## h-boron nitride, B_N-N_B, at the measured lattice, charge -1, spin 1/2, about C1 symmetry, nucleus: B with 3 N at 1.46 to 1.49 Å, 4.88 Å from the atom with the most spin
DFT-HSE06 results
remark: this charge is never the stable one
¹¹B quadrupolar coupling constant C_Q: 3.04 MHz
electric field gradient asymmetry parameter: 0.16
net spin within the atom's Voronoi cell: 0.030 electrons
s-projected spin magnetization within the atom's PAW sphere: 0.001 electrons
p-orbital spin population in the atom's PAW sphere: 0.017 electrons